{"compound": "fluorine incorporated in place of oxygen in an amorphous oxide of In, Ga and Zn in the atomic ratio 10:1:1", "method": "HSE06", "remark": "a learned potential made the glass; not checked against measurements", "standard deviation over sites of the reaction energy for filling the O vacancy from ½F2 (charge +2 when empty, +1 when filled, Fermi level at the CBM) [eV]": 0.30}